DFT results

Formula & Symmetry & Method & Net magnetic moment [μB per atom] \\
\hline
rhombohedral TiBaO3 & - & DFT-r2SCAN & 0.00 \\
cubic W3BaNaK3O12 & Ia-3 & DFT-r2SCAN & 0.00 \\
hexagonal FeF3 (iron fluoride) & P6322 & r²SCAN+U & 0.00 \\
rhombohedral AlCuSiO4 & R3 & r²SCAN+U & 0.00 \\